Calculated properties

We ran HSE06-D3(BJ)//r2SCAN+rVV10 on the reaction O-H* + Ru(tmm)(CO)3 → O-Ru(CO)3(tmm·H)* (Ru(tmm)(CO)3 = tricarbonyl(trimethylenemethane)ruthenium) at a full inhibitor layer of (dimethylamino)trimethylsilane (bound by SiMe3(NMe2) + H* → SiC3H9* + C2H7N; 2.5 per nm²) on (101) face of α-cristobalite (SiO2) bearing 4.9 single silanol groups per square nanometer (1.63 nm² supercell) (remark: not checked against measurements) and found that its reaction energy before product desorption, relative to the separated reactants is 0.99 eV.

We ran optB88-vdW//r2SCAN+rVV10 on the reaction imidazole → N2C3H3* + H* (by N-H scission) on clean (0001) facet of Ru (1.01 nm² supercell) (remark: not checked against measurements) and found that its reaction energy before product desorption, relative to the separated reactants is -1.83 eV.

When the reaction [C4H9O3P]H* + HfCl4 → [C4H9O3P]HfCl3* + HCl at a full inhibitor layer of butylphosphonic acid (bound by BuPO3H2 → PC4H10O3* + ½ H2; 5.2 per nm²), less one molecule per cell, on clean distorted cubic-phase TaN(100) (1.54 nm² supercell) is calculated with r2SCAN+rVV10 (remark: not checked against measurements; the ideal slab's distortion is peculiar to this cell; the reference layer relaxed to a lower form), the overall reaction energy, separated reactants to separated products is 0.60 eV.

When the reaction 2 C3H4F3S* → (C3H4F3S)2 at a full inhibitor layer of CF3C2H4SH (bound by CF3C2H4SH → C3H4SF3* + ½ H2; 6.1 per nm²) on clean (111) facet of Cu (1.48 nm² supercell) is calculated with optB88-vdW//r2SCAN+rVV10 (remark: r2SCAN+rVV10 missed its lab check on layers' densities and losses), the reaction energy ΔE, products fully separated is 1.83 eV.

When the reaction Co(CO)2* + H2 → Co(CO)(H2)* + CO (with the co-reactant's H-H bond parted) on amorphous Al2O3 with 7.2 OH per nm², carrying the product of O-H* + CoCp(CO)2 → O-Co(CO)2* + CpH (1.11 nm² cell) is calculated with optB88-vdW//r2SCAN+rVV10 (remark: not checked against measurements; one patch of a glass that a learned potential made; the slab has a lower form), the overall reaction energy, separated reactants to separated products is 1.51 eV.

We ran r2SCAN+rVV10 on the reaction Ru(dmbd)(CO)2* + H2 → Ru(dmbd)(CO)(H2)* + CO on wurtzite CoO(0001) with 5.7 bridging OH per nm² (a model of cobalt's native oxide), carrying the product of Ru(dmbd)(CO)3 → Ru(dmbd)(CO)2* + CO (1.40 nm² supercell) (remark: not checked against measurements; other bonds change too) and found that its reaction energy before product desorption, relative to the separated reactants is 0.68 eV, its overall reaction energy, separated reactants to separated products is 1.40 eV and its product desorption energy is 0.72 eV.

When the reaction MoCl5 → MoCl4* + Cl* at a full inhibitor layer of (dimethylamino)trimethylsilane (bound by SiMe3(NMe2) → SiC3H9* + C2H6N*; 1.1 per nm²), less one molecule per cell, on (2×1) oxygen-covered Mo(110) surface (½ ML in threefold sites) (1.82 nm² supercell) is calculated with optB88-vdW//r2SCAN+rVV10 (remark: not checked against measurements; other bonds change too), the reaction energy before product desorption, relative to the separated reactants is -3.85 eV.

When the reaction Ru(tmm)(CO)3 → Ru(tmm)(CO)2* + CO (Ru(tmm)(CO)3 = tricarbonyl(trimethylenemethane)ruthenium) on OH-terminated hexagonal La2O3(0001) at a coverage of 10.0 OH nm⁻² (1.20 nm² supercell) is calculated with ωB97M-V//r2SCAN+rVV10 (remark: not checked against measurements; other bonds change too; the slab has a lower form; the surface has many forms, and lower ones may exist), the reaction energy before product desorption, relative to the separated reactants is 0.55 eV, the overall reaction energy, separated reactants to separated products is 0.60 eV and the product desorption energy is 0.05 eV.

When the reaction MoO2Cl2 → MoO2Cl* + Cl* at a full inhibitor layer of bis(dimethylamino)dimethylsilane (bound by SiMe2(NMe2)2 + H* → SiC4H12N* + C2H7N; 1.7 per nm²), less one molecule per cell, on amorphous HfO2 with 6.7 OH/nm² (1.19 nm² supercell) is calculated with HSE06-D3(BJ)//r2SCAN+rVV10 (remark: not checked against measurements; in the adsorbed product the ligand only bridges to the surface; one patch of a glass that a learned potential made), the reaction energy before product desorption, relative to the separated reactants is -1.54 eV.

We ran ωB97M-V//r2SCAN+rVV10 on the reaction Co(C5H5)(CO)* + H2 → CoH(C5H5)(CO)* + H* (with that H on an atom that held the fragment) on amorphous Si3N4 with 4.3 NH2 and 4.3 NH per nm², carrying the product of CoCp(CO)2 → Co(C5H5)(CO)* + CO (1.16 nm² supercell) (remark: not checked against measurements; its edge-sharing tetrahedra may be unusually reactive; one patch of a glass that a learned potential made; other bonds change too; the path runs on past a lower product; the precursor's own reaction is doubtful; the slab has a lower form) and found that its reaction energy before product desorption, relative to the separated reactants is 0.43 eV.

When the reaction Mo(CO)6 → Mo(CO)5* + CO* at a full inhibitor layer of trimethoxy(phenyl)silane (bound by SiPh(OMe)3 → SiC8H11O2* + CH3O*; 1.1 per nm²), less one molecule per cell, on clean TiN(100) (1.78 nm² supercell) is calculated with optB88-vdW//r2SCAN+rVV10 (remark: not checked against measurements; its electronic state is in doubt), the reaction energy before product desorption, relative to the separated reactants is -2.55 eV.

When the reaction Ge-H* + SiCl4 → Ge-SiCl3* + HCl on H-capped germanium (100)-(2×1) surface, one H on each atom of the dimers (1.28 nm² supercell) is calculated with rev-vdW-DF2//r2SCAN+rVV10 (remark: not checked against measurements), the reaction energy before product desorption, relative to the separated reactants is 0.06 eV, the overall reaction energy, separated reactants to separated products is 0.20 eV and the product desorption energy is 0.14 eV.

When the reaction Mo(C6H6)(C6H6·H)* + H2 → MoH(C6H6)(C6H6·H)* + H* (with that H on an atom that held the fragment) on amorphous Ta2O5 with 4.7 OH·nm⁻² following the surface reaction O-H* + Mo(C6H6)2 → O-Mo(C6H6)(C6H6·H)* (1.27 nm² supercell) is calculated with rev-vdW-DF2//r2SCAN+rVV10 (remark: not checked against measurements; a product has no bond to the surface, and might desorb; one patch of a glass that a learned potential made; other bonds change too; the slab has a lower form), the reaction energy before product desorption, relative to the separated reactants is 0.03 eV.

We ran HSE06-D3(BJ)//r2SCAN+rVV10 on the reaction Si-H* + GeCl4 → Si-Cl* + GeHCl3 on H-covered Si0.5Ge0.5(100)-(2×1) in which both atoms of every dimer carry one H each (1.22 nm² supercell) (remark: not checked against measurements; one random arrangement of the alloy) and found that its reaction energy before product desorption, relative to the separated reactants is -0.86 eV, its overall reaction energy, separated reactants to separated products is -0.46 eV and its product desorption energy is 0.40 eV.

When the reaction Ru(PhEt)(Et-chd·H)* + H2 → RuH(PhEt)(Et-chd·H)* + H* (with that H on an atom that held the fragment) on hydroxylated monoclinic ZrO2(-111), with 4.5 bridging OH per nm², carrying the product of O-H* + Ru(PhEt)(Et-chd) → O-Ru(PhEt)(Et-chd·H)* (1.33 nm² supercell) is calculated with optB88-vdW//r2SCAN+rVV10 (remark: not checked against measurements; the reference surface relaxed to a lower form; the surface rearranged as it relaxed), the reaction energy before product desorption, relative to the separated reactants, with the surface annealed is -0.15 eV.

We ran r2SCAN+rVV10 on the reaction Ru(EtCp)2 → C14H17Ru* + H* (by C-H scission, on the surface's metal atoms; Ru(EtCp)2 = bis(ethylcyclopentadienyl)ruthenium) on (2×1) oxygen-covered W(110) surface (½ ML in threefold sites) (1.13 nm² supercell) (remark: not checked against measurements) and found that its reaction energy before product desorption, relative to the separated reactants is -1.48 eV.

When the reaction Ru(EtCp)(NC4H4) → Ru(EtCp)* + NC4H4* (Ru(EtCp)(NC4H4) = (ethylcyclopentadienyl)(pyrrolyl)ruthenium) on clean (111) facet of Pt (1.07 nm² supercell) is calculated with r2SCAN+rVV10 (remark: not checked against measurements; its electronic state is in doubt), the reaction energy before product desorption, relative to the separated reactants, with the surface annealed is -2.99 eV.

We ran rev-vdW-DF2//r2SCAN+rVV10 on the reaction Ru(EtCp)2 → C14H17Ru* + H* (by C-H scission; Ru(EtCp)2 = bis(ethylcyclopentadienyl)ruthenium) at a full inhibitor layer of butanethiol (bound by BuSH + OH* → C4H9S* + H2O; 4.1 per nm²) on amorphous MoO3 with 4.1 OH per nm² (a model of molybdenum's native oxide) (1.46 nm² cell) (remark: not checked against measurements; a surface atom is drawn up, over an unknown barrier; one patch of a glass that a learned potential made) and found that its reaction energy before product desorption, relative to the separated reactants is 0.94 eV.

When the reaction O-H* + Hf(OtBu)4 → O-Hf(OtBu)3* + tBuOH (Hf(OtBu)4 = tetrakis(tert-butoxo)hafnium) on 4H-SiC(0001), with one OH on each top Si atom (1.80 nm² cell) is calculated with HSE06-D3(BJ)//r2SCAN+rVV10 (remark: not checked against measurements; on the hexagonally stacked one of this polytype's two terraces; the gaseous product is hardly bound there), the reaction energy before product desorption, relative to the separated reactants is -1.29 eV.

When the reaction O-[C5H13O2Si]* + HfCl4 → O-HfCl3* + [C5H13O2Si]Cl at a full inhibitor layer of trimethoxy(propyl)silane (bound by Si(nPr)(OMe)3 + H* → SiC5H13O2* + CH4O; 2.0 per nm²), less one molecule per cell, on a-WO3 surface (4.1 OH nm⁻²) representing the native oxide of tungsten (1.46 nm² supercell) is calculated with r2SCAN+rVV10 (remark: not checked against measurements; one patch of a glass that a learned potential made), the overall reaction energy, separated reactants to separated products is 0.17 eV.

When the reaction Hf(NMe2)4 → C8H23HfN4* + H* (by C-H scission; Hf(NMe2)4 = tetrakis(dimethylamido)hafnium) at a full inhibitor layer of butanal (bound by butanal → C4H7O* + ½ H2; 6.1 per nm²), less one molecule per cell, on clean (0001) facet of Co (1.47 nm² supercell) is calculated with r2SCAN+rVV10 (remark: not checked against measurements; a product has no bond to the surface, and might desorb; the inhibitors move aside, over an unknown barrier; the reference layer relaxed to a lower form), the reaction energy before product desorption, relative to the separated reactants is 0.64 eV.

We ran r2SCAN+rVV10 on the reaction Ru(EtCp)2 → C14H17Ru* + H* (by C-H scission; Ru(EtCp)2 = bis(ethylcyclopentadienyl)ruthenium) at a full inhibitor layer of butanethiol (bound by BuSH → C4H9S* + H*; 2.5 per nm²) on clean TiC(100) (1.21 nm² supercell) (remark: not checked against measurements) and found that its reaction energy before product desorption, relative to the separated reactants is 0.84 eV.

We ran HSE06-D3(BJ)//r2SCAN+rVV10 on the reaction Ru(EtCp)* + H2 → RuH(EtCp)* + H* (with that H on an atom that held the fragment) on Cu2O(100) with 5.6 bridging OH per nm² (a model of copper's native oxide), carrying the product of O-H* + Ru(EtCp)(NC4H4) → O-Ru(EtCp)* + pyrrole (1.43 nm² supercell) (remark: not checked against measurements; the precursor's own reaction is doubtful) and found that its reaction energy before product desorption, relative to the separated reactants is 0.19 eV.

We ran rev-vdW-DF2//r2SCAN+rVV10 on the reaction O-[C3H9Si]* + Hf(NMe2)4 → O-Hf(NMe2)3* + [C3H9Si]NMe2 (Hf(NMe2)4 = tetrakis(dimethylamido)hafnium) at a full inhibitor layer of (dimethylamino)trimethylsilane (bound by SiMe3(NMe2) + H* → SiC3H9* + C2H7N; 2.3 per nm²), less one molecule per cell, on rutile SnO2(110) bearing 4.7 on-top (terminal) OH and 4.7 bridging OH per square nanometre (1.29 nm² supercell) (remark: not checked against measurements; other bonds change too; sensitive to the slab's thickness) and found that its reaction energy before product desorption, relative to the separated reactants is -0.95 eV and its overall reaction energy, separated reactants to separated products is -1.11 eV.